Calculated properties

crystal	symmetry	method	remark	result
CaLu2S4	Imma	r²SCAN	-	calculated min. direct gap 1.71 eV
H in Pd containing 1000 ppm of vacancies at 130 °C	-	VASP (PBEsol)	-	migration barrier ΔEm 0.318 eV; E_bind (trap) 0.182 eV; log₁₀ of the apparent Sieverts' constant KS in mol/(m³·√Pa) 3.86; log₁₀ Φ (Φ in mol·m⁻¹·s⁻¹·Pa^−0.5) -6.948
magnesium-doped c-GaN with a doping level of 10^17/cm³, grown in a hydrogen ambient at 10^−2 bar (T_growth = 1200 °C, anion share = 1)	-	our DFT code (r2SCAN)	hydrogen from H2 or its compound with the anion, whichever gives it the lower chemical potential	electronic chemical potential μe at room temperature 0.184 eV
Rb2AgRhCl6	P-3m1	HSE	-	calculated VBM–CBM gap 2.8 eV
Zr3Ni2	Cmmm	r²SCAN	-	magnetic moment per atom 0.0 Bohr magnetons per atom
beryllium-doped c-BN with a doping level of 10^19.2 cm⁻³, grown in 10^−3.5 bar of hydrogen at 1700 °C (anion share 1) and post-annealed at 575 °C	-	VASP (PBEsol)	hydrogen from H2 or its compound with the anion, whichever gives it the lower chemical potential; in holes, at the solubility limit	log10 of the doping limit in cm⁻³ 19.92
CuGaO2, doped with 10^20.1 cm⁻³ Mg, grown at 1100 °C with anion share 0.8 and copper share 1	-	our DFT code (r2SCAN)	-	base-10 logarithm of the hole concentration per cm³ 20.18; base-10 logarithm of the compensating charge per cubic centimeter 15.91; thermodynamic supersaturation -0.710 eV
MoNiP	Pnma	r²SCAN	-	magnetic moment per atom 0.0 Bohr magnetons per atom
K2PtF6	P-3m1	GW (G0W0@r2SCAN)	-	calculated VBM–CBM gap 7.0 eV
(011) Ba2Pt2Cd surface	Immm	GGA-PBE	-	work function Φ 2.9 eV
HO-Si-NH-Si(O)-NH2 dimer structure at ε = −1%	-	r2SCAN ΔSCF with a full core hole	-	O 1s CLS -0.20 eV; N 1s CLS 0.08 eV; Si 2p core-level shift of the left atom 1.34 eV; ΔBE(Si 2p, right atom) 1.70 eV
post-titanite CaGe2O5	-	r²SCAN	-	calculated min. direct gap 3.77 eV